crystal & symmetry & system & theory & mean Te 3d5/2 core-level shift due to screening [eV] \\
\hline
AgZnGaTe$_{3}$ & Cm, monoclinic & element: Te & r2SCAN meta-GGA & 0.87 \\